formula	space group	system	functional	remark	result
MgO (magnesium oxide)	Fm-3m, no. 225	B incorporated on the Mg sublattice complexed with B incorporated on the Mg sublattice (B_Mg–B_Mg), charge 0, C2 symmetry, local vibrational mode: the 6th highest of 6	r²SCAN	the structure may be metastable in r2SCAN; may lie within the host's longitudinal optical band	E_kin(atom)/E_kin(mode) for the other of the two B atoms in the defect 0.30; KE(B)/KE(mode) for one of the defect's two B atoms 0.16; fraction of the mode's kinetic energy on an O atom 1.49 Å from the defect's B (larger fraction of 2 such atoms) 0.09; kinetic energy distribution (KED) fraction for the more weakly contributing of 2 O atoms located 1.49 Å from the defect B 0.05; normalized kinetic energy distribution (KED) weight in the mode for a neighboring O atom 1.61 Å away from the defect's B 0.02; normalized kinetic energy distribution (KED) weight in the mode for a neighboring O atom 1.62 Å away from the defect's B 0.02
amorphous-phase Ga2O3	-	O atom (of a hydroxyl; neighbours Ga at 1.95 Å (which has 5 O), Ga at 1.96 Å (5 O); H at 0.975 Å; 0.98 Å from the defect) at interstitial H (charge +1; as a hydroxyl; nearest metals Ga at 2.3 Å, Ga at 2.4 Å, Ga at 2.5 Å, Ga at 2.7 Å and Ga at 3.1 Å)	HSE06 ΔSCF on r2SCAN geometries	a learned potential made the glass; without the cell's charged background, about 0.2 eV higher per unit of positive charge	oxygen 1s core-level binding energy minus its mean value in the film without defects 1.14 eV
Cu (copper)	Fm-3m, no. 225	Mn substituting for Cu at the unstable stacking fault for 1/2[1-10] slip on (110)	RPBE on r2SCAN geometries	not checked against measurements	E_seg at the site nearest the fault plane, negative for binding 0.052 eV; segregation energy at the lowest-energy site near the fault (negative = bound) -0.042 eV
S at the Σ5 (001) twist boundary in body-centred cubic Mo	-	one solute atom per 0.99 nm²	RPBE	only its sign in r2SCAN was checked against measurements	Δ(2γ_int) per solute atom in the Rice-Wang model, solute in the as-cleaved position (negative = embrittling) -2.29 eV
ZnF2(110) with an extra ZnF2 formula unit	-	reaction Zn(hfac)* + F* → ZnF(hfac)(g) at the added Zn atom (originally bonded to 5 F), 1.65 nm² cell	RPBE//r2SCAN+rVV10	not checked against measurements	E_des of the etch product 0.48 eV
Br adatom on Si-terminated TaSi2(10-12)	-	-	rev-vdW-DF2	this method missed its lab check on binding energies	harmonic free energy of adsorption at 10 Pa and 200 °C -2.16 eV; harmonic free energy of adsorption at 10 Pa and 300 °C -1.95 eV; harmonic free energy of adsorption at 10 Pa and 400 °C -1.74 eV
combined attack by HF(aq) and H3O⁺(aq) on the SiON model cluster Si(OSiH3)3-NHSiH3 with rupture of the Si–N bond	-	3 further explicit waters, etchant at 1 mol/L, its parts already together, associative path	PBE0-D3(BJ)/SMD//B3LYP-D4	this method missed its lab check; ωB97M-V's Si-N barriers are far below those from measured etch rates	Gibbs free energy barrier at 25 °C (largest rise from the reactants or any preceding minimum) 42.7 kJ/mol; per-bond log10 TST rate (rate in s⁻¹) for 1 M preassociated etchant at T = 25 °C 5.3
diamond cubic Si	Fd-3m	Au on Si's site next to interstitial F, net spin 0 μB at charge +2 and 1 μB at charge +1	HISS	it has rearranged away from the named sites; such values missed their lab check	emission FWHM at 0 K for electron capture in charge state +2 0.09 eV
a C dangling bond (backed by three Si) near the interface of SiO2 on the polar faces of 4H-SiC (model 2)	-	1.0 Å into the 4H-SiC from interface 2, the C face, (000-1), of 4H-SiC against SiO2	HSE	one site in one model; this method missed its lab check	isotropic hyperfine constant a_iso for C-13 on the atom carrying the most spin, charge state 0 102.7 MHz
gas-phase oxidative addition of CH4 to PtCl2(CO)2 to form PtH(CH3)Cl2(CO)2	-	-	ωB97X-D3(BJ)	-	product C-H distance for the bond that was broken 2.44 angstrom; BO_Mayer(C–H) of the broken bond in the product 0.06; r_Pt–C (new bond, product geometry) 2.06 angstrom; BO_Mayer(Pt–C) of the new bond in the product 0.88; r_Pt–H (new bond, product geometry) 1.54 angstrom; BO_Mayer(Pt–H) of the new bond in the product 0.84
substrate-free ZrO2 film 6 cation layers thick, cut parallel to the (001) plane of the monoclinic P21/c crystal	-	with 3 H2O taken up on each face per 27 Å² cell	r2SCAN+rVV10	not checked against measurements; some molecules are loosely bound and turn easily; sensitive to the arrangement of H	ECN of cation layer 1 from the higher-vacuum-level face 6.6; ECN of cation layer 2 from the higher-vacuum-level face 6.7; ECN of cation layer 3 from the higher-vacuum-level face 6.7; ECN of cation layer 4 from the higher-vacuum-level face 6.8; ECN of cation layer 5 from the higher-vacuum-level face 6.7; ECN of cation layer 6 from the higher-vacuum-level face 7.1
α-cristobalite SiO2(101) with a single-silanol density of 4.9 nm⁻²	-	loss peak (mostly the O-H stretch of OH bonded to Si) in the infrared difference spectrum (after less before, reacting groups only, field normal to the surface, 20 cm-1 line width) of the step O-H* + SiMe2(NMe2)2 → O-SiMe2(NMe2)* + HNMe2, 1.6 nm² cell	r2SCAN+rVV10	such values missed their lab check in r2SCAN+rVV10; the product may have lower forms	band position (harmonic approximation) 3773 cm⁻¹